Calculated properties

gas-phase dissociation PhCF3 → C7H5F2 (SMILES F[C](F)c1ccccc1) + F, parent molecule: trifluoromethylbenzene / PBE0-D3(BJ)//ωB97X-D3(BJ) (remark: not checked against measurements) / dissociation energy at 0 K: 4.85 eV
gas-phase dissociation SiHMe(OEt) → SiMe(OEt) + H / B2GP-PLYP-D3(BJ)//ωB97X-D3(BJ) (remark: not checked against measurements) / dissociation energy at 0 K: 2.26 eV
the gas-phase dissociation GaH2(OiPr) → GaH(OiPr) + H / r²SCAN-D4//ωB97X-D3(BJ) (remark: not checked against measurements) / dissociation energy at 0 K: 3.24 eV
gas-phase SiF(NCO) fragmentation yielding SiF and NCO / r²SCAN-D4//ωB97X-D3(BJ) (remark: not checked against measurements) / dissociation energy at 0 K: 4.83 eV
the gas-phase dissociation Mo(NtBu)(OH)2 → Mo(OH)2 + NtBu / r²SCAN-D4//ωB97X-D3(BJ) (remark: not checked against measurements; a ground state's spin is unsure) / dissociation energy at 0 K: 4.64 eV
gas-phase dissociation BMe2Et → BMe2 + C2H5 / CCSD(T)//ωB97X-D3(BJ) (remark: not checked against measurements) / dissociation energy at 0 K: 4.26 eV
the gas-phase dissociation Nb(NtBu)Br2 → NbBr2 + NtBu / r²SCAN-D4//ωB97X-D3(BJ) (remark: not checked against measurements) / dissociation energy at 0 K: 5.32 eV
gas-phase dissociation InBr3(thf) → InBr2(thf) + Br, thf: tetrahydrofuran / PBE0-D3(BJ)//ωB97X-D3(BJ) (remark: not checked against measurements) / dissociation energy at 0 K: 3.39 eV
gas-phase dissociation SiI(NMe2) → SiI + NMe2 / B2GP-PLYP-D3(BJ)//ωB97X-D3(BJ) (remark: not checked against measurements) / dissociation energy at 0 K: 3.93 eV
gas-phase dissociation HfMeF3 → HfF3 + CH3 / B2GP-PLYP-D3(BJ)//ωB97X-D3(BJ) (remark: not checked against measurements) / dissociation energy at 0 K: 3.40 eV
O atom loss from gaseous SiOCl₂ to form SiCl₂ / B2GP-PLYP-D3(BJ)//ωB97X-D3(BJ) (remark: not checked against measurements) / dissociation energy at 0 K: 5.47 eV
gas-phase dissociation GaMe2(Me-amd) → GaMe2 + Me-amd, Me-amd: N,N'-dimethylacetamidinato / r²SCAN-D4//ωB97X-D3(BJ) (remark: not checked against measurements) / dissociation energy at 0 K: 3.96 eV
gas-phase dissociation SnHMe3 → SnHMe2 + CH3 / CCSD(T)//ωB97X-D3(BJ) (remark: not checked against measurements) / dissociation energy at 0 K: 2.98 eV
H atom loss from gaseous GaH₂(OH) to form GaH(OH) / r²SCAN-D4//ωB97X-D3(BJ) (remark: not checked against measurements) / dissociation energy at 0 K: 3.22 eV
gas-phase dissociation GaCl(NEtMe) → Ga(NEtMe) + Cl / CCSD(T)//ωB97X-D3(BJ) (remark: not checked against measurements) / dissociation energy at 0 K: 2.43 eV
gas-phase dissociation Si(OMe)3(OiPr) → Si(OMe)3 + OiPr / B2GP-PLYP-D3(BJ)//ωB97X-D3(BJ) (remark: not checked against measurements) / dissociation energy at 0 K: 5.42 eV
gas-phase In(OH)₂ fragmentation yielding In(OH) and OH / CCSD(T)//ωB97X-D3(BJ) (remark: not checked against measurements) / dissociation energy at 0 K: 1.70 eV
Cl atom loss from gaseous TiCl₂(OH) to form TiCl(OH) / B2GP-PLYP-D3(BJ)//ωB97X-D3(BJ) (remark: not checked against measurements) / dissociation energy at 0 K: 4.67 eV
gas-phase dissociation IrMe(CO)3 → IrMe(CO)2 + CO / PBE0-D3(BJ)//ωB97X-D3(BJ) (remark: not checked against measurements) / dissociation energy at 0 K: 1.98 eV
gas-phase dissociation SH(OMe) → SH + OCH3 / B2GP-PLYP-D3(BJ)//ωB97X-D3(BJ) (remark: not checked against measurements) / dissociation energy at 0 K: 2.46 eV
F atom loss from gaseous TiF₄(OH₂) to form TiF₃(OH₂) / B2GP-PLYP-D3(BJ)//ωB97X-D3(BJ) (remark: not checked against measurements) / dissociation energy at 0 K: 5.45 eV
gas-phase dissociation Cu(OH)(Me-amd) → Cu(Me-amd) + OH, Me-amd: N,N'-dimethylacetamidinato / B2GP-PLYP-D3(BJ)//ωB97X-D3(BJ) (remark: not checked against measurements) / dissociation energy at 0 K: 2.61 eV
unimolecular gas-phase decomposition of Al(SiH₃) to Al + SiH₃ / PBE0-D3(BJ)//ωB97X-D3(BJ) (remark: not checked against measurements) / dissociation energy at 0 K: 2.36 eV
the gas-phase dissociation ZrF2(OH) → ZrF2 + OH / CCSD(T)//ωB97X-D3(BJ) (remark: not checked against measurements; a ground state's spin is unsure) / dissociation energy at 0 K: 5.82 eV
gas-phase ZnCl(NSi₂H₆) fragmentation yielding ZnCl and NSi₂H₆ / PBE0-D3(BJ)//ωB97X-D3(BJ) (remark: not checked against measurements) / dissociation energy at 0 K: 3.71 eV
gas-phase dissociation AlMe2(OAc) → AlMe(OAc) + CH3 / B2GP-PLYP-D3(BJ)//ωB97X-D3(BJ) (remark: not checked against measurements) / dissociation energy at 0 K: 3.63 eV
O atom loss from gaseous ScOF to form ScF / ωB97M-V//ωB97X-D3(BJ) (remark: not checked against measurements; spin-contaminated) / dissociation energy at 0 K: 6.57 eV
gas-phase dissociation Li(dmae) → Li + dmae, dmae: 2-dimethylaminoethoxo / CCSD(T)//ωB97X-D3(BJ) (remark: not checked against measurements) / dissociation energy at 0 K: 4.39 eV
Cl atom loss from gaseous RhCl(PF₃)₂ to form Rh(PF₃)₂ / B2GP-PLYP-D3(BJ)//ωB97X-D3(BJ) (remark: not checked against measurements) / dissociation energy at 0 K: 3.70 eV
gas-phase dissociation AsH2(SiMe3) → AsH(SiMe3) + H / B2GP-PLYP-D3(BJ)//ωB97X-D3(BJ) (remark: not checked against measurements) / dissociation energy at 0 K: 3.03 eV
the gas-phase dissociation GeMe3(OH) → GeMe3 + OH / ωB97M-V//ωB97X-D3(BJ) (remark: not checked against measurements) / dissociation energy at 0 K: 4.54 eV
the gas-phase dissociation RuOBr → RuBr + O / PBE0-D3(BJ)//ωB97X-D3(BJ) (remark: not checked against measurements; a ground state's spin is unsure) / dissociation energy at 0 K: 4.53 eV